| Crystal | Symmetry | Method | Result |
|---|---|---|---|
| CsTi3O6 | Cm | DFT-r2SCAN | energy of formation -3.1 eV per atom |
| ZnBe3Te4 | P-4m2 | DFT-r2SCAN | net moment 0.0 μB per atom |
| SnIr2Te2Se | P21 | DFT-HSE06 | calculated least direct gap 1.05 eV |
| LiAlC | Pnma | DFT-r2SCAN | volume 10 Å³ per atom |